Computed values

monoclinic YSc₃Cu₄Si₄ (No. 12); DFT-r2SCAN; average bond length from Y to its 12 closest atoms: 2.998 Å; average bond length from Sc to its 12 closest atoms: 2.896 Å